Calculated properties

[ωB97M-V/SMD//B3LYP-D4 with no outer waters] [In(HO2)(H2O)5]2+ cation in aqueous media, octahedral, singlet, ligand bound by 1 O, protonated at O; ligand, in any protonation state: peroxide: In-O(ligand) bond order (Wiberg) = 0.52, lowest In–O(H2O) WBI = 0.30, largest In–O(water) Wiberg bond index = 0.31
[ωB97M-V/SMD//B3LYP-D4 with no outer waters] aqueous [In(H2PO2)(H2O)5]²⁺, octahedral, singlet, ligand bound by 1 O; ligand, in any protonation state: hypophosphite: In-O(ligand) bond order (Wiberg) = 0.45, lowest In–O(H2O) WBI = 0.30, largest In–O(water) Wiberg bond index = 0.34